PET-MAD-S 1.6 (machine-learned potential) gives Sn₃Ge₃Si (Cm, monoclinic) a bulk modulus of 53 GPa. SevenNet-l3i5 (machine-learned potential) predicts that Hf₂Pt₁₂AlGa (I4/mmm, tetragonal) has a volume of 15.9 Å³ per atom. DFT (r2SCAN) gives Y₄CSn₂(100) surface (I4/mmm, tetragonal) (4.7 Å film) an electron affinity of 2.78 eV. r2SCAN0 predicts that a Si_O center (4-fold site) in monoclinic YNbO₄ (1 in 16) has a theoretical widest gap near the Fermi level of 2.676 eV and a theoretical gap between filled and empty levels of 2.292 eV. Experimentally, undoped YNbO4 (C2/c) has a band gap of 4.1 eV. PBEsol+SOC gives a (110)-oriented film of LaPt (about 13 Å thick) a density of states within about 0.2 eV of the Fermi level of 0.543 states/eV per atom. r2SCAN+D3(BJ)-ATM predicts that a Pt_Se× center (site 2 of 3) in a sheet of PtTa₂Se₆ (27-atom cell) (remark: doubtful) has a work function of 4.83 eV. TASK predicts that ZrTiB₄ (P6/mmm, hexagonal) has a density of states within about 0.4 eV of the Fermi level of 0.117 states/eV per atom. DFT (LDA) gives a neutral Se-on-S antisite (next to 2 Ta and 1 W) in Ta3WS6Se2 (Imm2) (24-atom cell, from the pure elements) (remark: doubtful: it includes the strain energy of another functional's geometry) a formation energy of 0.67 eV. DFT-PBEsol predicts that a Vac_C× center (site 2 of 3) in Hf₄VC₅ (R-3m, rhombohedral) (30-atom cell) has a density of states within about 0.4 eV of the Fermi level of 0.221 states/eV per atom. hybrid DFT (HSE06) predicts that LiCrSe₂ (P-3m1, trigonal) has a volume of 18.4 Å³ per atom. hybrid DFT (HSE06) gives a (001)-oriented film of Ba₃Pd₃Cu (about 15 Å thick (on the ordered crystal's own axes), with Pt for the outermost Pd) a density of states within about 0.2 eV of the Fermi level of 0.259 states/eV per atom. DFT (r2SCAN) gives Sc6ZnTe2 (P-62m) a lattice constant a of 7.764 Å and a lattice constant c of 3.844 Å. hybrid DFT (HSE06) predicts that Ta₄Cr₃ (P6/mmm, hexagonal) has a theoretical band gap of 0.00 eV. DFT (r2SCAN) gives Mg₂Ru₂P(100) surface (P4/mbm, tetragonal) (9.0 Å film) a mean distance to the nearest neighbour of 2.415 Å, a distance between the film's outermost nuclei of 7.998 Å and a shortest distance between two atoms of 2.181 Å. HSE12 predicts that Zr₃RuO(110) surface (Cmcm, orthorhombic) (9.4 Å film) has a theoretical band gap of 0.00 eV. DFT (r2SCAN) gives a Ge_Te× center (site 2 of 2) in La₆GeBi₂Te₃ (C2/m, monoclinic) (36-atom cell) a density of states within about 0.4 eV of the Fermi level of 0.323 states/eV per atom. DFT (r2SCAN) predicts that a Vac_C× center (site 2 of 5) in V₂Ti₂MoC₅ (R3m, rhombohedral) (40-atom cell) (remark: doubtful: the cells may differ in a second way, such as a distortion that only some of them made, so their differences needn't come from the stated change) has a density of states within about 0.4 eV of the Fermi level of 0.390 states/eV per atom. r2SCAN+SOC predicts that Nb₅C₂(001) surface (C2/c, monoclinic) (13.6 Å film) has a work function of 3.41 eV. vdW-DF-C09 predicts that a P_C center (site 1 of 3) in SnSi₅C₃Ge₃ (Pmm2, orthorhombic) (1 in 12) (remark: doubtful: it includes the strain energy of another functional's geometry) has a substitution energy of -0.89 eV. hybrid DFT (HSE06) predicts that a Ga_Al× center (next to 1 N) in Ga₂AlNP₂ (Cm, monoclinic) (36-atom cell, from the pure elements) (remark: doubtful: it includes the strain energy of another functional's geometry) has a formation energy of 0.50 eV. MACE-MPA-0 (machine-learned potential) predicts that the (10-10) surface of Ta2RuFe3 (P63/mmc) (12.4 Å film) has a surface energy of 2.54 J/m². DFT (r2SCAN) predicts that Ti₅Rh₄Pd(101) surface (P4/mmm, tetragonal) (11.5 Å film) has a surface energy of 2.21 J/m². DFT (r2SCAN) predicts that Ta₅Nb₅W₂ (C2/m, monoclinic) has a density of states within about 0.4 eV of the Fermi level of 1.104 states/eV per atom. DFT (LDA) gives a Cu_Rh center in TiRh₃ (Pm-3m, cubic) (1 in 24) a density of states within about 0.4 eV of the Fermi level of 0.893 states/eV per atom. DFT (r2SCAN) gives TaNb₄ (I4/m, tetragonal) a density of states within about 0.2 eV of the Fermi level of 1.417 states/eV per atom. hybrid DFT (HSE06) gives a V_Hf× center in ScHfPd₆ (P6₃/mmc, hexagonal) (32-atom cell) a density of states within about 0.4 eV of the Fermi level of 0.323 states/eV per atom. mBEEF gives a Br_S center (site 3 of 7) in TaW₃S₇Te (P1, triclinic) (1 in 14) a density of states within about 0.4 eV of the Fermi level of 0.207 states/eV per atom. PBEsol+DMFT predicts that MoMnAs(110) surface (F-43m, cubic) (11.9 Å film) has a largest lasting moment of a d shell in the paramagnet of 2.838 μB and a largest instantaneous moment of a d shell of 3.265 μB. HISS+SOC gives Ca₂LaSbO₆(001) surface (P2₁/c, monoclinic) (16.5 Å film) (remark: doubtful: the cells may differ in a second way, such as a distortion that only some of them made, so their differences needn't come from the stated change) a theoretical band gap of 5.04 eV. WC predicts that WPd₃(100) surface (I4/mmm, tetragonal) (5.8 Å film) has a work function of 4.70 eV. DFT (r2SCAN) predicts that CdZnGe₂O₆(001) surface (C2/c, monoclinic) (5.3 Å film) has an electron affinity of 5.76 eV. GAM gives the (10-11) surface of SrMg2F6 (P-31m) (13.6 Å film) a theoretical smallest direct gap of 6.267 eV.